| Crystal | System | Method | Remark | Total electron-impact ionization cross section at 8 eV [Å²] | Total electron-impact ionization cross section at 10 eV [Å²] | Total electron-impact ionization cross section at 12 eV [Å²] | Total electron-impact ionization cross section at 15 eV [Å²] | Total electron-impact ionization cross section at 20 eV [Å²] | Total electron-impact ionization cross section at 30 eV [Å²] |
|---|---|---|---|---|---|---|---|---|---|
| gaseous Ni(N2) | name: (dinitrogen)nickel | binary-encounter-Bethe (BEB) theory on Hartree-Fock orbitals with an ωB97M-V threshold | not checked against measurements; its ionization threshold is unsure; Hartree-Fock's electronic state may differ from DFT's | 0.210 | 0.599 | 0.933 | 1.37 | 2.15 | 3.67 |
| gaseous HfMe3 | name: trimethylhafnium | binary-encounter-Bethe (BEB) theory on Hartree-Fock orbitals with an ωB97M-V threshold | not checked against measurements; Hartree-Fock's electronic state may differ from DFT's | 0.347 | 0.780 | 1.55 | 3.14 | 6.62 | 10.9 |
| gaseous ZnH | name: zinc monohydride | binary-encounter-Bethe (BEB) theory on Hartree-Fock orbitals with an ωB97M-V threshold | not checked against measurements | 0.0255 | 0.402 | 0.803 | 1.49 | 2.32 | 3.27 |
| gaseous Hf(EtCp)(NMe2) | name: (dimethylamido)(ethylcyclopentadienyl)hafnium | binary-encounter-Bethe (BEB) theory on Hartree-Fock orbitals with an ωB97M-V threshold | not checked against measurements; Hartree-Fock's electronic state may differ from DFT's; spin-contaminated | 1.13 | 2.64 | 4.43 | 7.24 | 13.2 | 21.7 |
| gaseous Zn(iPr) | name: isopropylzinc | binary-encounter-Bethe (BEB) theory on Hartree-Fock orbitals with an ωB97M-V threshold | not checked against measurements | 0.255 | 0.819 | 1.46 | 2.61 | 5.03 | 8.43 |
| gaseous MoH | name: molybdenum monohydride | binary-encounter-Bethe (BEB) theory on Hartree-Fock orbitals with an ωB97M-V threshold | not checked against measurements; Hartree-Fock's electronic state may differ from DFT's | 0.0915 | 0.474 | 1.37 | 2.69 | 4.26 | 5.85 |
| gaseous SnH2(SiH3) | name: dihydrido(silyl)tin | binary-encounter-Bethe (BEB) theory on Hartree-Fock orbitals with an ωB97M-V threshold | not checked against measurements | 0.0264 | 0.459 | 1.08 | 2.67 | 5.19 | 8.24 |
| gaseous W(CO)5(PH3) | name: pentacarbonyl(phosphine)tungsten | binary-encounter-Bethe (BEB) theory on Hartree-Fock orbitals with an ωB97M-V threshold | not checked against measurements; its ionization threshold is unsure; Hartree-Fock's electronic state may differ from DFT's | 0.112 | 1.29 | 2.46 | 4.04 | 7.57 | 14.5 |
| gaseous Ti(NH2)2(NMe2)2 | name: diamidobis(dimethylamido)titanium | binary-encounter-Bethe (BEB) theory on Hartree-Fock orbitals with an ωB97M-V threshold | not checked against measurements; Hartree-Fock's electronic state may differ from DFT's | 0.0353 | 0.525 | 1.53 | 3.57 | 8.56 | 16.1 |
| gaseous Hf(NCO)2 | name: bis(isocyanato)hafnium | binary-encounter-Bethe (BEB) theory on Hartree-Fock orbitals with an ωB97M-V threshold | not checked against measurements; Hartree-Fock's electronic state may differ from DFT's | 0.0687 | 0.704 | 1.27 | 2.58 | 4.72 | 8.34 |
| gaseous MoO(OH) | name: hydroxooxomolybdenum | binary-encounter-Bethe (BEB) theory on Hartree-Fock orbitals with an ωB97M-V threshold | not checked against measurements; Hartree-Fock's electronic state may differ from DFT's | 0.000904 | 0.240 | 0.511 | 1.14 | 2.73 | 4.96 |
| gaseous BCl(NEtMe) | name: chloro(ethylmethylamido)boron | binary-encounter-Bethe (BEB) theory on Hartree-Fock orbitals with an ωB97M-V threshold | not checked against measurements | 0.0477 | 0.328 | 0.726 | 1.87 | 5.02 | 9.82 |
| gaseous Au(PH3) | name: (phosphine)gold | binary-encounter-Bethe (BEB) theory on Hartree-Fock orbitals with an ωB97M-V threshold | not checked against measurements; Hartree-Fock's electronic state may differ from DFT's | 0.441 | 0.980 | 1.54 | 2.83 | 5.23 | 8.33 |
| gaseous SiMe2Ph | name: dimethyl(phenyl)silicon | binary-encounter-Bethe (BEB) theory on Hartree-Fock orbitals with an ωB97M-V threshold | not checked against measurements | 0.294 | 0.813 | 1.81 | 3.84 | 8.48 | 15.2 |
| gaseous Sc(OH) | name: hydroxoscandium | binary-encounter-Bethe (BEB) theory on Hartree-Fock orbitals with an ωB97M-V threshold | not checked against measurements; its ionization threshold is unsure; Hartree-Fock's electronic state may differ from DFT's; spin-contaminated | 1.26 | 2.42 | 3.28 | 4.27 | 5.51 | 6.74 |
| gaseous MoCp2 | name: bis(cyclopentadienyl)molybdenum | binary-encounter-Bethe (BEB) theory on Hartree-Fock orbitals with an ωB97M-V threshold | not checked against measurements; Hartree-Fock's electronic state may differ from DFT's | 0.375 | 1.53 | 3.51 | 6.31 | 11.9 | 19.9 |
| gaseous RhCp | name: (cyclopentadienyl)rhodium | binary-encounter-Bethe (BEB) theory on Hartree-Fock orbitals with an ωB97M-V threshold | not checked against measurements; Hartree-Fock's electronic state may differ from DFT's | 0.397 | 1.23 | 2.39 | 4.33 | 7.85 | 12.8 |
| gaseous Zn(tBu)2 | name: bis(tert-butyl)zinc | binary-encounter-Bethe (BEB) theory on Hartree-Fock orbitals with an ωB97M-V threshold | not checked against measurements | 0.0331 | 0.492 | 1.14 | 3.16 | 8.44 | 16.4 |
| gaseous Al(OH2) | name: aquaaluminium | binary-encounter-Bethe (BEB) theory on Hartree-Fock orbitals with an ωB97M-V threshold | not checked against measurements; a structure keeps a stray imaginary mode | 2.48 | 3.81 | 5.01 | 6.23 | 7.40 | 8.41 |
| gaseous Ni(CO)3(OH2) | name: aquatricarbonylnickel | binary-encounter-Bethe (BEB) theory on Hartree-Fock orbitals with an ωB97M-V threshold | not checked against measurements; its ionization threshold is unsure; Hartree-Fock's electronic state may differ from DFT's | 0.0314 | 0.202 | 0.495 | 1.04 | 2.64 | 6.58 |
| gaseous Ta(SH)3 | name: tris(sulfanyl)tantalum | binary-encounter-Bethe (BEB) theory on Hartree-Fock orbitals with an ωB97M-V threshold | not checked against measurements; Hartree-Fock's electronic state may differ from DFT's; a ground state's spin is unsure | 0.0566 | 0.588 | 1.52 | 3.91 | 8.05 | 12.9 |
| gaseous Ir(Me-amd)(cod) | name: (1,5-cyclooctadiene)(N,N'-dimethylacetamidinato)iridium | binary-encounter-Bethe (BEB) theory on Hartree-Fock orbitals with an ωB97M-V threshold | not checked against measurements; Hartree-Fock's electronic state may differ from DFT's | 0.360 | 1.31 | 3.15 | 7.06 | 15.3 | 27.8 |
| gaseous Ir(NH3) | name: ammineiridium | binary-encounter-Bethe (BEB) theory on Hartree-Fock orbitals with an ωB97M-V threshold | not checked against measurements; Hartree-Fock's electronic state may differ from DFT's | 0.380 | 1.34 | 2.66 | 4.33 | 6.40 | 9.02 |
| gaseous CaMe | name: methylcalcium | binary-encounter-Bethe (BEB) theory on Hartree-Fock orbitals with an ωB97M-V threshold | not checked against measurements | 1.81 | 3.04 | 4.07 | 5.45 | 7.11 | 8.58 |
| gaseous SiH2(SMe2) | name: (dimethyl sulfide)dihydridosilicon | binary-encounter-Bethe (BEB) theory on Hartree-Fock orbitals with an ωB97M-V threshold | not checked against measurements | 0.157 | 1.02 | 1.96 | 3.69 | 6.71 | 10.9 |
| gaseous GeEt | name: ethylgermanium | binary-encounter-Bethe (BEB) theory on Hartree-Fock orbitals with an ωB97M-V threshold | not checked against measurements | 0.317 | 1.00 | 1.83 | 2.99 | 5.21 | 8.04 |
| gaseous InMe(NHMe) | name: methyl(methylamido)indium | binary-encounter-Bethe (BEB) theory on Hartree-Fock orbitals with an ωB97M-V threshold | not checked against measurements | 0.130 | 0.599 | 1.35 | 2.56 | 5.24 | 8.84 |
| gaseous InHEt | name: ethylhydridoindium | binary-encounter-Bethe (BEB) theory on Hartree-Fock orbitals with an ωB97M-V threshold | not checked against measurements | 0.206 | 0.690 | 1.33 | 2.49 | 4.78 | 7.74 |
| gaseous Mo(allyl) | name: (allyl)molybdenum | binary-encounter-Bethe (BEB) theory on Hartree-Fock orbitals with an ωB97M-V threshold | not checked against measurements; Hartree-Fock's electronic state may differ from DFT's | 0.269 | 1.07 | 2.40 | 4.39 | 7.52 | 11.5 |
| gaseous Rh(NH2) | name: amidorhodium | binary-encounter-Bethe (BEB) theory on Hartree-Fock orbitals with an ωB97M-V threshold | not checked against measurements; Hartree-Fock's electronic state may differ from DFT's | 0.0459 | 0.472 | 1.22 | 2.49 | 4.47 | 6.94 |
| gaseous Mo(C4H6)(CO)3 | name: (butadiene)tricarbonylmolybdenum | binary-encounter-Bethe (BEB) theory on Hartree-Fock orbitals with an ωB97M-V threshold | not checked against measurements; Hartree-Fock's electronic state may differ from DFT's | 0.188 | 1.27 | 2.49 | 4.30 | 8.14 | 14.9 |
| gaseous Ga(EtCp)Me2 | name: (ethylcyclopentadienyl)dimethylgallium | binary-encounter-Bethe (BEB) theory on Hartree-Fock orbitals with an ωB97M-V threshold | not checked against measurements | 0.00280 | 0.775 | 1.78 | 3.86 | 9.23 | 17.1 |